Computed values

Compound  Symmetry  Case  Theory  Remark  Result  experimental value
La1 O4 Sc1 Sr1  I4mm, tetragonal  -  WC  -  formation enthalpy -3.5 eV per atom  -
In1 O4 W1  Cmmm, orthorhombic  -  TPSS  doubtful: it includes the strain energy of another functional's geometry  formation enthalpy -1.8 eV per atom  -
ordered Ga₀.₅Al₀.₅N  Pmm2, orthorhombic  -  PET-OMAD-S (machine-learned potential)  -  V/N 11 Å3/atom  -
hexagonal GeSb₄Te₇  P-3m1, trigonal  sheared by +4.5% between the [11-20] and [1-100] axes  HSE06  -  calculated VBM–CBM gap 0.3 eV  GeSb4Te7 (amorphous): optical gap 0.5 eV (film, optical transmission)
Cd1 Ge1 K2 S1 Se3  Cmm2, orthorhombic  -  PET-OMat-S (machine-learned potential)  -  bulk modulus B0 20 GPa  -
Zr4CoSe8  C2/m  -  HSE06  -  electronic density of states near the Fermi level (within about 0.4 eV) 0.264 states/eV per atom; spin polarisation of the electronic states near the Fermi level -0.50 %; maximum site-projected spin moment 2.043 μB  -
Lu5 P1 Se4  I4/mmm, tetragonal  -  SevenNet-l3i5 (machine-learned potential)  -  elastic modulus C44 17.67 GPa; ν (Hill average) 0.334; longitudinal sound velocity vl (polycrystalline) 3.721 km/s; isotropic aggregate VS 1.860 km/s; ΘD (elastic) 220.9 K  -
Pt2 Sc1 Y1  P4/mmm, tetragonal  -  PBEsol  without LO-TO splitting  highest Γ-point phonon frequency 258 cm^-1  -
C14H8S2  P21/c  -  HSE12  doubtful  hole eff. mass (directional harmonic avg.) 4.833 m_0  -
Ag2 Ge1 Mg1 S2 Se2  Fmm2, orthorhombic  -  PBEsol  -  ΘD (elastic) 212.9 K  -
Br2 F2 Ru1  Cmmm, orthorhombic  -  HSE06  not the ground state  net magnetic moment μ 0.4 μB per atom  -
Al4 Ni2 Pt1 Ti1  R3m, rhombohedral  -  SevenNet-0 (machine-learned potential)  -  elastic modulus C11 202.4 GPa; elastic modulus C12 153.9 GPa; elastic modulus C13 111.0 GPa; elastic modulus C33 169.5 GPa; elastic modulus C44 -0.48 GPa  -